DFT results

## clean (0001)-oriented α-Al<sub>2</sub>O<sub>3</sub> surface, Cl atom (in Cl4Mo; bonded to Mo, and to Al of the surface; Cl-Mo 2.55 Å, Cl-surface Al 2.23 Å) of the adsorbed product of the step MoCl5 → MoCl4* + Cl*, adsorbate coverage of 0.73 per nm²
r2SCAN on r2SCAN+rVV10 geometries results
remark: the product may have lower forms
Bader charge of Cl (ground state): -0.64 e
Bader charge of Cl (with the core hole, counting its charge): 0.01 e
adsorbate's gain of Bader electrons with the core hole (which overstates the charge transfer): 0.25

## clean NiSi(010) (Pnma setting, b the shortest axis), Cl atom (in ClH2Si; bonded to Si, and to Ni of the surface) of reacted SiH2Cl2 (split into ClH2Si (on Ni and Si) and Cl (on Si)), adsorbate coverage of 0.89 per nm²
r2SCAN on r2SCAN+rVV10 geometries results
remark: the thin slab distorts; the surface is metastable, as it has a lower form; other products may be lower
Bader charge of Cl (ground state): -0.72 e
Bader charge of Cl (with the core hole, counting its charge): -0.07 e
adsorbate's gain of Bader electrons with the core hole (which overstates the charge transfer): 0.65

## clean (0001) surface of ruthenium, Cl atom (bonded to Si, and to Ru of the surface; one of 2 alike) of intact adsorbed Si2Cl6, adsorbate coverage of 0.99 per nm²
r2SCAN on r2SCAN+rVV10 geometries results
remark: at best metastable, as a reacted form is lower
Bader charge of Cl (ground state): -0.73 e
Bader charge of Cl (with the core hole, counting its charge): -0.15 e
adsorbate's gain of Bader electrons with the core hole (which overstates the charge transfer): 0.61

## clean TiN(100), Cl atom (bonded to Al, and to Ti of the surface) of intact adsorbed AlMe2Cl, adsorbate coverage of 0.86 per nm²
r2SCAN on r2SCAN+rVV10 geometries results
remark: the hole is probably overscreened in this small cell
Bader charge of Cl (with the core hole, counting its charge): -0.09 e
adsorbate's gain of Bader electrons with the core hole (which overstates the charge transfer): 0.31